First-principles data

orthorhombic Mo2PbCa3O10 (Pmm2, no. 25)
functional: r²SCAN+rVV10
remark: doubtful: the cell and its end members may not have kept one structure
energy of mixing ΔE_mix (reference states: Pb2MoO5 and Ca2MoO5, both in space group I4mm): 1.188 meV per atom